First-principles data

1. Zr2PdAl3 in R-3m, no. 166, substitutional Nb impurity at the Zr site, 1 out of 8: HSE06 hybrid DFT density of states within about 0.4 eV of the Fermi level 0.618 states/eV per atom
2. CaRhZn in C2/m, neutral Rh-on-Zn antisite, 36-atom cell: N12 density of states within about 0.4 eV of the Fermi level 0.601 states/eV per atom
3. Pt7Ni5 in P2/m, neutral Ni vacancy (next to 5 Ni and 7 Pt), 24-atom cell: HSE06 hybrid DFT (remark: doubtful: the cells may be in different spin or electronic states, so their differences needn't come from the stated change) density of states within about 0.4 eV of the Fermi level 0.439 states/eV per atom, spin polarisation near the Fermi level -16.41 %, net spin moment of the cell 13.68 μB, largest spin moment on one atom 1.413 μB
4. CrCu7 in Fm-3m: r2SCAN meta-GGA density of states within about 0.4 eV of the Fermi level 0.323 states/eV per atom, spin polarisation near the Fermi level -9.50 %, largest spin moment on one atom 3.563 μB
5. V4ZnGeC2 in P-6m2, no. 187, substitutional N impurity at the C site, 1 out of 8: DFT (PBEsol) density of states within about 0.4 eV of the Fermi level 0.648 states/eV per atom
6. Co4PdSe8 in I-4m2, no. 119, substitutional Zn impurity at the Co site, 1 out of 8: OFR2 density of states within about 0.4 eV of the Fermi level 0.616 states/eV per atom
7. Ti2Ru in I4/mmm, no. 139, substitutional Ta impurity at the Ti site, 1 out of 18: r²SCAN-L density of states within about 0.4 eV of the Fermi level 0.941 states/eV per atom
8. Nb2AlC MAX phase in P6_3/mmc, no. 194, substitutional Pd impurity at the Nb site, 1 out of 16: r²SCAN+SOC density of states within about 0.4 eV of the Fermi level 0.371 states/eV per atom
9. Mg2YSnN in P4/mmm, no. 123, neutral antisite Sn on the Mg sublattice, supercell size: 30 atoms: DFT-LDA density of states within about 0.4 eV of the Fermi level 0.139 states/eV per atom
10. Ti6AlAs2 in P31m, no. 157, neutral Ti vacancy (11-fold site), supercell size: 27 atoms: r2SCAN meta-GGA (remark: doubtful: a label or description may not fit the structure that was computed) density of states within about 0.4 eV of the Fermi level 0.756 states/eV per atom
11. SrZn3Sb3 in R-3, no. 148, neutral Sr vacancy, supercell size: 28 atoms: HSE12s density of states within about 0.4 eV of the Fermi level 0.414 states/eV per atom
12. Hf2Si in I4/mcm, no. 140, substitutional Li impurity at the Hf site, 1 out of 16: r²SCAN+rVV10 density of states within about 0.4 eV of the Fermi level 0.553 states/eV per atom
13. Sr4Cu3NiGe2Si2 in Fmm2, no. 42: DFT-LDA density of states within about 0.4 eV of the Fermi level 0.578 states/eV per atom
14. Cu3SbSe4 in I-42m: AM05 density of states within about 0.4 eV of the Fermi level 0.373 states/eV per atom
15. LiMgPtSb in F-43m, no. 216: rVV10 density of states within about 0.4 eV of the Fermi level 0.169 states/eV per atom
16. SrCo4O8 in R-3m, no. 166, neutral Co vacancy (site 2 of 2), supercell size: 26 atoms: r²SCAN+rVV10 density of states within about 0.4 eV of the Fermi level 0.450 states/eV per atom, spin polarisation near the Fermi level -83.97 %, net spin moment of the cell 7 μB, largest spin moment on one atom 0.659 μB